formula & space group & method & density of states N(E) averaged over approximately E_F ± 0.2 eV [states/eV per atom] & spin polarization around the Fermi energy [%] & highest spin moment of any atom [μB] \\
\hline
CuPtF6 & R-3, no. 148 & DFT (r2SCAN) & 0.647 & -100 & 0.793 \\